Task: estimate the ωB97M-V//ωB97X-D3(BJ) result for the reaction MoO2Cl2(g) → MoO2Cl(g) + Cl(g) (remark: not checked against measurements).
Answer: bond dissociation energy at 0 K 4.10 eV

Task: estimate the ωB97X-D3(BJ) result for the gas-phase ligand exchange InCl3 + SiH3N(CH3)2 → In(N(CH3)2)Cl2 + SiH3Cl.
Answer: In-Cl distance (reacting bond in the first reactant) 2.28 Å, In-Cl Mayer bond order (reacting bond in the first reactant) 1.06, Hirshfeld charge on the In in the first reactant 0.67 e, Si-N distance (reacting bond in the second reactant) 1.72 Å, Si-N Mayer bond order (reacting bond in the second reactant) 1.11 and Hirshfeld charge on the Si in the second reactant 0.34 e

Q: What does transition-state theory on optB88-vdW//r²SCAN+rVV10 give for the reaction MoCl5 → MoCl4* + Cl* at a full inhibitor layer of acetic acid (bound by AcOH + OH* → C2H3O2* + H2O; 5.7 per nm²) on OH-covered wurtzite CoO(0001) (5.7 bridging OH/nm²) as a model for the native oxide on Co (1.40 nm² surface unit cell, gas-phase pressure of 10 Pa) (remark: not checked against measurements; a higher saddle may lie on the way; from a constrained structure, not a true saddle; its electronic state is in doubt; the adsorbed precursor is ionized, so this holds only at about one per cell; the constraint may raise the top; this method nearly closes the oxide's gap; with estimated vibrations)?
A: The log10 of the rate constant of the reaction from the adsorbed state in s⁻¹ (400 °C) is -9.8.

Task: estimate the harmonic transition-state theory on RPBE//rev-vdW-DF2 result for the reaction Ti(N(CH3)2)2(HCl)(NH)* → Ti(N(CH3)2)2(NH)* + HCl* on N/Ti-terminated TiN(100) (remark: only an estimate, as no saddle converged; a reactant or product has no intact minimum; further bonds break past the saddle).
Answer: log10 of the forward rate constant in s⁻¹ (200 °C) 13.0, log10 of the forward rate constant in s⁻¹ (300 °C) 13.1 and log10 of the forward rate constant in s⁻¹ (400 °C) 13.1

Q: What does B2GP-PLYP-D3(BJ)//ωB97X-D3(BJ) give for the process CO(g) + e⁻ → C(g) + O⁺(g) + 2e⁻ (remark: not checked against measurements)?
A: The thermochemical threshold energy at 0 K is 24.59 eV.

Q: What does HSE06 hybrid DFT give for interstitial H near the interface of amorphous SiO2 on amorphous InGaZnO4 (1.5 Å into the amorphous SiO2 from interface 1, bonded to 1 O at charge +1, bonded to 1 In + 1 Zn at charge -1) (remark: one site in one model)?
A: The net spin moment (charge state +1) is 0.00 μB, the length of the H atom's shortest bond, to O (charge state +1) is 0.983 Å and the intrinsic atomic orbital (IAO) charge of the H atom (charge state +1) is 0.40 e.

Task: estimate the r²SCAN+rVV10 result for Re adatom on free-standing O-doped 1H-MoS2 monolayer (one upper-face S replaced by O) (activated state for permeation through the membrane).
Answer: height above the sheet's mid-plane -0.29 Å, Bader charge of Re 0.79 e, Hirshfeld moment of Re 0.46 μB, net spin moment 1 μB, shortest Re-O distance 1.97 Å and shortest Re-S distance 2.28 Å

Q: What does harmonic transition-state theory on r²SCAN+rVV10//rev-vdW-DF2 give for W(CH2)(CH3)* dissociation into W(CH3)* and CH2* on W(110) (remark: the same calculation in rev-vdW-DF2 missed its lab check on barriers)?
A: The log10 of the forward rate constant in s⁻¹ (200 °C) is 8.1, the log10 of the forward rate constant in s⁻¹ (300 °C) is 9.3, the log10 of the forward rate constant in s⁻¹ (400 °C) is 10.1 and the log10 of the backward rate constant in s⁻¹ (300 °C, per site at unit coverages) is 8.0.